Formula	Symmetry	Case	Functional	Remark	Result
Bi2Ti2O7	C2/m, #12	-	DFT-LDA	-	CBM effective mass 0.79 m_e
Au8Ga3Sn2(100) surface	C2/m, #12	t_film = 20.0 Å	BEEF-vdW	-	workfunction 4.66 eV
Hf3SSeTe4	P3m1, #156	-	HSE06+D3(BJ)	-	density of states within about 0.4 eV of the Fermi energy 0.098 states/eV per atom
Zr3PtPd2Al3(10-10) surface	P-62m, #189	t_film = 11.9 Å	DFT (PBEsol)	-	specific surface energy 2.07 J/m^2
Mn2FeGe	F-43m	-	PET-OMat-S (machine-learned potential)	-	bulk modulus B0 213 GPa
Al2MoO6	P4_2/mnm, #136	-	DFT (PBEsol)	-	average volume per atom 9.6 Å³/atom
β-cristobalite SiO2	I-42d, #122	Zn on the Si site, site fraction 1/8	r2SCAN meta-GGA	-	net spin magnetisation per cell 2 μB; largest single-site spin moment (m_max) 0.347 μB
SrCa2Ga	P4/mmm, #123	-	r2SCAN meta-GGA	-	cell length a 3.789 Å; unit-cell edge length c 10.02 Å; mass density 2.742 g/cm³; ⟨dNN⟩ 3.349 Å; shortest interatomic distance 3.202 Å
Ti3Nb2Ru5(101) surface	P4/mmm, #123	t_film = 9.0 Å	r2SCAN+SOC	doubtful: it includes the strain energy of another functional's geometry	specific surface energy 2.89 J/m^2
CdHg2S3(010) surface	Cc, #9	t_film = 12.4 Å	PBEsol+D3(BJ)	doubtful: it includes the strain energy of another functional's geometry	specific surface energy 0.61 J/m^2
BaRh2Sb(11-20) surface	R-3m, #166	t_film = 4.5 Å	DFT (PBEsol)	-	workfunction 3.78 eV
metacinnabar (HgS)	-	Mn on the Hg site, site fraction 1/16	r2SCAN meta-GGA	-	net spin magnetisation per cell 4.926 μB; largest single-site spin moment (m_max) 4.324 μB
HfSbSe4	C2/m, #12	-	rVV10	-	bulk modulus B0 35 GPa
MgSc5	P-6m2, #187	Mn on the Sc site (site 1 of 3), site fraction 1/20	r2SCAN meta-GGA	-	cell length a 3.269 Å; unit-cell edge length c 15.80 Å; mean dopant-site bond length (CN = 12) 3.210 Å; relative variation of the volume per atom -2.085 %
Rh3Sn4	R-3m, #166	Cu on the Rh site (next to 2 Rh and 6 Sn), site fraction 1/12	OFR2	-	density of states within about 0.4 eV of the Fermi energy 0.423 states/eV per atom
Pt2NiCuAl4	P4mm, #99	-	MACE-MPA-0 (machine-learned potential)	-	average volume per atom 13.5 Å³/atom
Y7RuI12	R-3, #148	Br on the I site (site 1 of 2), site fraction 1/24	r2SCAN meta-GGA	-	density of states within about 0.4 eV of the Fermi energy 0.365 states/eV per atom; DOS spin polarization near EF -26.60 %; largest single-site spin moment (m_max) 0.185 μB
Cs2IrCl4Br2(100) surface	I4/mmm, #139	t_film = 14.8 Å	r2SCAN meta-GGA	-	E_vac − E_VBM 6.30 eV
Hf3NbN4(11-20) surface	R-3m, #166	t_film = 4.7 Å	HSE06 hybrid DFT	-	calculated band-gap energy 0.00 eV
Cu2SiTe3	Cc, #9	-	mBEEF	-	calculated minimum vertical band gap 0.495 eV
Y2AuZn	Fm-3m, #225	-	SG4	-	density of states within about 0.4 eV of the Fermi energy 0.763 states/eV per atom
RaWF6	R-3m, #166	-	PET-MAD-S 1.6 (machine-learned potential)	without LO-TO splitting	highest optical phonon frequency at Γ 587 cm⁻¹
Ba2Mg2Ga	P-1, #2	Cd on the Ga site, site fraction 1/6	optB88-vdW	-	density of states within about 0.4 eV of the Fermi energy 0.705 states/eV per atom
Mn3Fe9Co2Ni	Cm, #8	-	MACE-MPA-0 (machine-learned potential)	-	polycrystalline transverse sound velocity 2.539 km s⁻¹; Debye temperature from elastic wave velocities 376.7 K
Be3SeS2	C2/m, #12	-	rev-vdW-DF2	-	bulk modulus B0 40 GPa
SrReF6	Fm-3m, #225	-	DFT (PBEsol)	without LO-TO splitting	highest optical phonon frequency at Γ 650 cm⁻¹
V2MoAu(110) surface	P4/mmm, #123	t_film = 6.6 Å	HSE06 hybrid DFT	-	density of states within about 0.2 eV of the Fermi energy 0.712 states/eV per atom
V3Mo4(100) surface	I4/mmm, #139	t_film = 6.1 Å	r2SCAN meta-GGA	-	workfunction 3.96 eV
Fe6SnSi	P4/mmm, #123	Ge on the Sn site, site fraction 1/4	OFR2	doubtful: it includes the strain energy of another functional's geometry	ΔE_sub -0.72 eV
Ti2InAl	P4/mmm, #123	-	r2SCAN meta-GGA	-	C33 183.1 GPa; C44 94.56 GPa; ν_VRH 0.254; polycrystalline longitudinal elastic wave velocity vl 5.987 km s⁻¹; polycrystalline transverse sound velocity 3.440 km s⁻¹; Debye temperature from elastic wave velocities 438.3 K
Y6Se2S3	C2/m, #12	Lu on the Y site (next to 6 S), site fraction 1/18	DFT (PBEsol)	-	ΔE_sub 0.41 eV
Y6GaTe5	C2/m, #12	neutral Y monovacancy (site 2 of 2), supercell of 36 atoms	r2SCAN meta-GGA	-	density of states within about 0.4 eV of the Fermi energy 0.368 states/eV per atom